{"compound": "Al3CuP2Se2", "space_group": "P-4m2", "system": "(001)-plane biaxial strain: +2%, cell clamped out of plane", "method": "HSE", "calculated smallest direct gap [eV]": 1.966}